Computed values

When SnHfSe₂Te₂ (C2/m) is calculated with rVV10, the DOS near EF (about ±0.4 eV) is 0.231 states/eV per atom.
When Ca2Pt5AuAl4 (Cmmm) (+1.5% uniaxial strain along [001]) is calculated with optB88-vdW (remark: doubtful), the DOS near EF (about ±0.4 eV) is 0.325 states/eV per atom and the strain energy Es is 2.637 meV per atom.
We ran r2SCAN+SOC on Ru₂ZrHfSb₂ (P4̄m2) and found that its DOS near EF (about ±0.4 eV) is 1.031 states/eV per atom and its excess enthalpy over a mechanical mixture of F4̄3m HfRuSb and F4̄3m ZrRuSb is -0.361 meV per atom.
When BaTaO3 (P4/mmm) is calculated with r2SCAN+D3(BJ)-ATM, the DOS near EF (about ±0.4 eV) is 0.235 states/eV per atom.
When Fe₂BiLaO₆ (R32) is calculated with BEEF-vdW, the DOS near EF (about ±0.4 eV) is 0.569 states/eV per atom, the spin polarization around the Fermi energy is -52.64 % and the largest atomic spin magnetic moment is 3.283 μB.
When MgNi2As2 (Fmmm) is calculated with r²SCAN, the DOS near EF (about ±0.4 eV) is 0.451 states/eV per atom and the ω_max(Γ) of the simulation cell is 283.1 cm⁻¹.
When HfTi2N2 (C2/m) is calculated with r2SCAN+SOC, the DOS near EF (about ±0.4 eV) is 0.380 states/eV per atom.
When In2Sc3P2N3 (C2/m) is calculated with r²SCAN, the DOS near EF (about ±0.4 eV) is 0.174 states/eV per atom.
When MgMo2O4 (Fd-3m) (at 3 GPa) is calculated with HSE06, the DOS near EF (about ±0.4 eV) is 0.332 states/eV per atom.
When Zn₄Mg₂SrBaGe₄ (C2/m) is calculated with r2SCAN+D3(BJ)-ATM, the DOS near EF (about ±0.4 eV) is 0.149 states/eV per atom.
We ran GGA-PBEsol on ZrRu₃Si₂ (P3̄m1) and found that its DOS near EF (about ±0.4 eV) is 0.210 states/eV per atom, its shear modulus (VRH average) is 101.2 GPa, its Young's modulus (Voigt–Reuss–Hill average) is 267.4 GPa, its ω_max(Γ) of the simulation cell is 290.3 cm⁻¹, its excess enthalpy over a mechanical mixture of Pm3̄m RuSi and Pm3̄m RuZr is -37.53 meV per atom and its VRH Poisson's ratio is 0.321.
When Zn₃Pd₂NiRh₃Al₃ (Imm2) is calculated with AM05, the DOS near EF (about ±0.4 eV) is 0.387 states/eV per atom.